DFT results

MnPt2Co3 (C2/m) by MACE-MPA-0 (machine-learned potential) (remark: without LO-TO splitting) -> maximum zone-center phonon frequency (no LO-TO splitting) 227 cm^-1
Nb<sub>4</sub>V<sub>9</sub> (R-3m) by PBEsol (remark: without LO-TO splitting) -> maximum zone-center phonon frequency (no LO-TO splitting) 357 cm^-1
In<sub>3</sub>Ba (Pm-3m) by PET-MAD-S 1.6 (machine-learned potential) (remark: without LO-TO splitting) -> maximum zone-center phonon frequency (no LO-TO splitting) 117 cm^-1
AlGa<sub>2</sub>InSb<sub>4</sub> (P-42m) by PBEsol (remark: without LO-TO splitting) -> maximum zone-center phonon frequency (no LO-TO splitting) 308 cm^-1